DFT results

* dissociation of gas-phase Pd(OH)⁻ into Pd and OH⁻: ωB97M-V//ωB97X-D3(BJ) (remark: not checked against measurements) dissociation energy at 0 K 1.66 eV